## Fe diffusion along the Σ5(210)[001] STGB in fcc Cu
r2SCAN results
remark: this method missed its lab check
migration activation energy Em of interstitial(cy) Fe parallel to [001]: 0.91 eV